Task: estimate the DFT (PBEsol) result for Cl$_{\mathrm{S}}$ (next to 3 Be and 1 Zn) in BeS$_2$Zn (P3m1) ((0001)-oriented, in-plane biaxial strain of -3%, 1 of 18 sites doped) (remark: doubtful: it includes the strain energy of another functional's geometry).
Answer: energy of substitution 2.4 eV

Q: What does r2SCAN meta-GGA give for Sb$_{\mathrm{Te}}$ (site 4 of 4) in Mo$_3$ReTe$_8$ (Pmm2) (6.25% Sb doping)?
A: The mean density of states in a window of roughly ±0.4 eV centred on E$_F$ is 0.394 states/eV per atom.

Task: estimate the DFT (PBEsol) result for the GaMgO$_4$Sc(11$\bar{2}$0) surface (R3m) (slab thickness = 8.2 Å).
Answer: valence band maximum below the vacuum level 5.7 eV

Task: estimate the r2SCAN+rVV10 result for a free-standing 2D crystal of monoclinic indium monoselenide (C2/m) (2L).
Answer: valence band maximum below the vacuum level 5.7 eV

Q: What does revPBE give for a free-standing 2D crystal of Ga$_4$In$_2$SSe$_3$Te$_2$ (remark: doubtful)?
A: The valence band maximum below the vacuum level is 5.5 eV.

Task: estimate the EAM (force field) result for AlCoCu (P3m1) (remark: doubtful: it relaxed to a cell whose proportions differ from the given one's by over 8%; without LO-TO splitting).
Answer: highest Γ-point phonon frequency 262 cm⁻¹

Task: estimate the DFT (PBE) result for the AgAu(10$\bar{1}$1) surface (R$\bar{3}$m) (slab thickness = 7.5 Å).
Answer: average nearest-neighbor distance ⟨d$_{NN}$⟩ 2.873 angstrom, film thickness (nucleus to nucleus) 6.523 angstrom and smallest interatomic separation 2.835 angstrom

Task: estimate the PBEsol+D3(BJ) result for a free-standing 2D crystal of ordered Mg$_{0.5}$Zn$_{0.5}$I$_2$ (P2/m) (1-layer).
Answer: valence band maximum below the vacuum level 6.3 eV

Task: estimate the DFT (PBE) result for the ordered Mg$_{0.5}$Zn$_{0.5}$Se(11$\bar{2}$0) surface (P3m1) (slab thickness = 4.1 Å).
Answer: surface formation energy 0.3 J m-2

Q: What does DFT (PBEsol) give for the ordered Hf$_{0.5}$Zr$_{0.5}$O$_2$(001) surface (P2$_1$) (slab thickness = 5.3 Å)?
A: The calculated E$_{gap}$ is 2.8 eV.

Q: What does PBE+D3(BJ) give for a neutral Se vacancy (site 2 of 3) in TaMoSSe3 (P3m1) (24-atom cell, from the pure elements)?
A: The formation energy is 2.6 eV.

Q: What does BLYP give for a (001)-oriented film of LaSe (lanthanum monoselenide) (approximately 9 Å thick, with Lu on the outermost La sites)?
A: The work function φ is 2.8 eV.

Q: What does DFT (PBE) give for CNSc$_2$ (P4/mmm)?
A: The mean atomic volume is 12 A^3/atom.

Task: estimate the DFT (PBE) result for ordered Ga$_{0.5}$Al$_{0.5}$Sb (R3m).
Answer: mean atomic volume 30 A^3/atom

Task: estimate the MS2 result for Mg$_3$SSe$_2$ (P3m1) (remark: doubtful: it includes the strain energy of another functional's geometry).
Answer: heat of formation -1.4 eV atom⁻¹

Q: What does r2SCAN meta-GGA give for a (110)-oriented film of Na$_2$Se (sodium selenide) (approximately 10 Å thick, with Li on the outermost Na sites)?
A: The electron affinity is 2.7 eV.

Task: estimate the DFT (PBE) result for neutral Fe$_{\mathrm{i}}$ in Fe (iron) (I4/mmm) (-1% biaxial strain in the (001) plane, 32-atom supercell) (remark: doubtful).
Answer: mean density of states in a window of roughly ±0.4 eV centred on E$_F$ 1.282 states/eV per atom, spin polarization ratio near the Fermi energy -1.77 %, total spin magnetic moment of the cell 2.201 Bohr magnetons and largest atomic spin magnetic moment 1.904 Bohr magnetons

Q: What does r2SCAN meta-GGA give for the (110) surface plane of Ba$_2$YNbO$_6$ (BYNO) (Fm$\bar{3}$m) (slab thickness = 8.9 Å)?
A: The electron affinity is 2.8 eV.

Q: What does MACE-MPA-0 (machine-learned potential) give for ordered In$_{0.5}$Al$_{0.5}$As$_{0.5}$Sb$_{0.5}$ (P3m1)?
A: The heat of formation is -0.2 eV atom⁻¹.

Q: What does PBE+D4 give for a neutral Se vacancy in Se (P3121) (27-atom cell) (remark: doubtful: the moment doesn't fit the electron count, so bands are partly filled on this k-mesh)?
A: The total spin magnetic moment of the cell is 0.522 Bohr magnetons and the largest atomic spin magnetic moment is 0.085 Bohr magnetons.

Task: estimate the DFT (PBEsol) result for the AsKSn(10$\bar{1}$0) surface (P6$_3$mc) (slab thickness = 10.7 Å).
Answer: work function φ 3.1 eV

Task: estimate the BLYP result for β-tungsten diphosphide.
Answer: mean density of states in a window of roughly ±0.2 eV centred on E$_F$ 0.193 states/eV per atom

Task: estimate the DFT (PBE) result for a (001)-oriented film of Pb (lead) (approximately 7 Å thick, with Bi on the outermost Pb sites).
Answer: work function φ 4.5 eV

Q: What does DFT-LDA give for Ge substituting for Ga in Al3GaO6 (Cm) (1 in 4)?
A: The total spin magnetic moment of the cell is 0.926 Bohr magnetons and the largest atomic spin magnetic moment is 0.300 Bohr magnetons.

Task: estimate the PBE+D3(BJ) result for a sheet of NbS2Cl2 (C2/m) (1 layer).
Answer: valence band maximum below the vacuum level 5.6 eV

Q: What does r2SCAN meta-GGA give for the N$_3$Sc$_2$Y(001) surface (Cmcm) (slab thickness = 11.7 Å)?
A: The electron affinity is 2.9 eV.

Q: What does DFT (PBEsol) give for the (010) surface plane of PbTe (lead telluride) (P6$_3$/mmc) (slab thickness = 15.5 Å)?
A: The valence band maximum below the vacuum level is 4.6 eV.
In experiments on PbTe (Fm-3m), the ionisation energy is 4.9 eV (photoemission threshold).

Task: estimate the r2SCAN meta-GGA result for the ordered AlP$_{0.2}$As$_{0.8}$(100) surface (Imm2) (slab thickness = 8.0 Å).
Answer: calculated E$_{gap}$ 1.6 eV

Task: estimate the DFT (PBEsol) result for the ordered Zr$_{0.5}$Ti$_{0.5}$Cu(110) surface (P4/mmm) (slab thickness = 8.9 Å) (remark: doubtful: it includes the strain energy of another functional's geometry).
Answer: surface formation energy 2.0 J m-2

Q: What does DFT (PBEsol) give for TiGeO4 (Cmmm)?
A: The calculated E$_{gap}$ is 1.2 eV.

Task: estimate the MACE-MPA-0+D3(BJ) (machine-learned potential) result for HfN$_6$O$_3$Zr$_5$ (Cm).
Answer: bulk modulus K 204 GPa

Q: What does DFT (PBE) give for neutral V$_{\mathrm{In}}$ in AlCu$_3$In$_2$O$_6$ (C2/m) (36-atom supercell) (remark: doubtful: the moment doesn't fit the electron count, so bands are partly filled on this k-mesh)?
A: The total spin magnetic moment of the cell is 0.812 Bohr magnetons and the largest atomic spin magnetic moment is 0.175 Bohr magnetons.